{"formula": "Sb8SeS5Te6", "sg": "Cm, monoclinic", "xc": "PET-OMat-S (machine-learned potential)", "remark": "doubtful: it includes the strain energy of another functional's geometry", "formation energy from the elements [eV per atom]": -0.12}